ZnO, H<sub>i</sub>-Ag<sub>Zn</sub> pair, charge +1, spin 1/2, about Cs symmetry, nucleus: Zn with 4 O at 1.94 to 2.01 Å, 3.03 Å from the atom with the most spin, mean of 2 alike by r2SCAN on HSE06 geometries (remark: sensitive to the k-mesh; the sign means little, as η is near 1) => ⁶⁷Zn quadrupolar coupling constant C<sub>Q</sub> 9.59 MHz